DLPNO-CCSD(T)/CBS//B3LYP-D4 plus ωB97M-V/SMD solvation with no outer waters and a literature proton hydration energy predicts that the ionization equilibrium [Ir(OH)₄(H₂O)₂]⁻ ⇌ H⁺ + [Ir(OH)₅(H₂O)]²⁻ in water (remark: the same calculation in ωB97M-V/SMD missed its lab check; the method's mean absolute error on like measurements is 4.4 log units) has an acidity constant pK_a at 25 °C of 15.6. optB88-vdW//rev-vdW-DF2 predicts that cyclo[C(CHCH₂)CHCHCHCH]* + O* → cyclo[C(CHCH)CHCHCHCH]* + OH* on Rh(211) (remark: not checked against measurements) has a reaction energy for separately adsorbed reactants and products of 0.22 eV.